Task: estimate the RPBE-D3//r2SCAN+rVV10 result for AlMe2(OiPr) adsorbed on Si(111), with one Cl on each top Si atom (coverage 0.87 per nm², reacted: split into AlC4H10OCl (with Cl from the surface, unbound) and CH3 (on Si), 1 Al-C bond opened) (remark: not checked against measurements; counts from the monomer, though the vapour can be largely dimers; other products may be lower).
Answer: E_ads for reactive adsorption from the gas phase (negative if exothermic) -1.39 eV